Task: estimate the LDA result for Ta2NbRu6Pt3 (C2/m) (at 8 GPa).
Answer: electronic DOS in a window of about ±0.4 eV centered on the Fermi energy 0.720 states/eV per atom

Q: What does HSE12s give for tetragonal Sc8Zr2ZnHg (I4/mmm, tetragonal)?
A: The electronic DOS in a window of about ±0.4 eV centered on the Fermi energy is 1.026 states/eV per atom.

Q: What does rev-vdW-DF2 give for hexagonal TiMo2AlC2 (P63/mmc, hexagonal)?
A: The electronic DOS in a window of about ±0.4 eV centered on the Fermi energy is 0.440 states/eV per atom.

Q: What does PBEsol give for monoclinic BaCo2Cu (Cm, monoclinic)?
A: The electronic DOS in a window of about ±0.4 eV centered on the Fermi energy is 0.813 states/eV per atom, the spin polarisation in the vicinity of the Fermi level is -24.99 %, the highest phonon frequency at q = 0 for the cell used in the calculation is 302.6 cm^-1 and the maximum spin magnetic moment on a single atom is 1.252 μ_B.

Task: estimate the HSE06 result for orthorhombic WTiMo2Te8 (Pmm2, orthorhombic) (remark: doubtful: the cell's symmetry or starting geometry may have kept it from a lower structure).
Answer: electronic DOS in a window of about ±0.4 eV centered on the Fermi energy 0.314 states/eV per atom

Q: What does r2SCAN give for monoclinic WMo (P21/m, monoclinic)?
A: The electronic DOS in a window of about ±0.4 eV centered on the Fermi energy is 0.515 states/eV per atom.

Q: What does PBEsol give for orthorhombic Hf2Al (Amm2, orthorhombic)?
A: The electronic DOS in a window of about ±0.4 eV centered on the Fermi energy is 0.708 states/eV per atom and the highest phonon frequency at q = 0 for the cell used in the calculation is 328.4 cm^-1.

Q: What does rVV10 give for monoclinic Pt3Se4Te2 (C2/m, monoclinic)?
A: The electronic DOS in a window of about ±0.4 eV centered on the Fermi energy is 0.346 states/eV per atom, the polycrystalline shear modulus in the Voigt-Reuss-Hill approximation is 28.57 GPa, the Young's modulus E in the Hill approximation is 72.86 GPa, the Hill-averaged Poisson ratio is 0.275, the isotropic aggregate V_P is 3.186 km s⁻¹ and the polycrystalline transverse sound velocity is 1.775 km s⁻¹.

Q: What does LDA give for monoclinic Hf2SnPtSe8 (P2/m, monoclinic) (uniaxial [100] strain of -2.4%)?
A: The electronic DOS in a window of about ±0.4 eV centered on the Fermi energy is 0.258 states/eV per atom.

Task: estimate the r2SCAN result for orthorhombic BaCaV2Ni2Sb4 (C222, orthorhombic).
Answer: electronic DOS in a window of about ±0.4 eV centered on the Fermi energy 0.561 states/eV per atom, spin polarisation in the vicinity of the Fermi level 17.78 %, highest phonon frequency at q = 0 for the cell used in the calculation 271.3 cm^-1, maximum spin magnetic moment on a single atom 2.069 μ_B and alloy formation enthalpy from the I-4m2 parent compounds BaVNiSb2 and CaVNiSb2 19.69 meV per atom

Q: What does AM05 give for Ti3AlN2 MAX phase?
A: The electronic DOS in a window of about ±0.4 eV centered on the Fermi energy is 0.460 states/eV per atom.

Task: estimate the rev-vdW-DF2 result for La3LuAg4O4 (I4mm).
Answer: electronic DOS in a window of about ±0.4 eV centered on the Fermi energy 0.236 states/eV per atom

Task: estimate the HSE06 result for tetragonal ZrCo2Sn (I4/mmm, tetragonal).
Answer: electronic DOS in a window of about ±0.4 eV centered on the Fermi energy 0.334 states/eV per atom, spin polarisation in the vicinity of the Fermi level -42.37 % and maximum spin magnetic moment on a single atom 1.527 μ_B

Task: estimate the LDA result for hexagonal BaGaSi (P-6m2, hexagonal).
Answer: electronic DOS in a window of about ±0.4 eV centered on the Fermi energy 0.497 states/eV per atom

Task: estimate the r2SCAN+rVV10 result for trigonal CoCuSn2 (P-3m1, trigonal).
Answer: electronic DOS in a window of about ±0.4 eV centered on the Fermi energy 0.597 states/eV per atom

Q: What does EV93 give for triclinic Bi2Te2SeS (P-1, triclinic) (keeping the Sb2Te2SeS lattice)?
A: The electronic DOS in a window of about ±0.4 eV centered on the Fermi energy is 0.453 states/eV per atom.

Task: estimate the PBEsol result for tetragonal Ce4Mn4SiGe3 (I4mm, tetragonal) (at a pressure of 15 GPa) (remark: doubtful: two programs disagree under PBEsol).
Answer: electronic DOS in a window of about ±0.4 eV centered on the Fermi energy 1.681 states/eV per atom

Task: estimate the r2SCAN+SOC result for Sc4Ag4AlIn3 (Imm2).
Answer: electronic DOS in a window of about ±0.4 eV centered on the Fermi energy 0.645 states/eV per atom and alloy formation enthalpy from the P-6m2 parent compounds ScAgIn and ScAgAl 2.858 meV per atom

Task: estimate the r2SCAN result for monoclinic Ca2IrPdZn (Cm, monoclinic).
Answer: electronic DOS in a window of about ±0.4 eV centered on the Fermi energy 0.352 states/eV per atom

Q: What does r2SCAN+D3(BJ) give for monoclinic La2PBr2 (C2/m, monoclinic)?
A: The electronic DOS in a window of about ±0.4 eV centered on the Fermi energy is 0.317 states/eV per atom.

Task: estimate the PBEsol result for cubic Ag3SbO4 (P-43n, cubic).
Answer: electronic DOS in a window of about ±0.4 eV centered on the Fermi energy 0.400 states/eV per atom

Task: estimate the PBEsol result for tetragonal YLuH4 (P4/mmm, tetragonal) (periodic 1/1 multilayer).
Answer: electronic DOS in a window of about ±0.4 eV centered on the Fermi energy 0.212 states/eV per atom, polycrystalline shear modulus in the Voigt-Reuss-Hill approximation 57.10 GPa, Young's modulus E in the Hill approximation 142.1 GPa, polarization-averaged intraband plasma energy 4.787 eV, intraband plasma frequency ω_p (E ∥ ab) 4.785 eV and Drude ħω_p (c-axis component) 4.793 eV

Q: What does r2SCAN give for MnCo2Ga3 (P4/mmm)?
A: The electronic DOS in a window of about ±0.4 eV centered on the Fermi energy is 0.477 states/eV per atom, the spin polarisation in the vicinity of the Fermi level is -17.90 % and the maximum spin magnetic moment on a single atom is 3.311 μ_B.

Task: estimate the LDA result for rhombohedral Ag3AuSe2 (R32, rhombohedral).
Answer: electronic DOS in a window of about ±0.4 eV centered on the Fermi energy 0.102 states/eV per atom